Computed values

At the DFT (r2SCAN) level, BaCuGaSi2 (space group I-4m2) shows a computed energy band gap of 0.0 eV.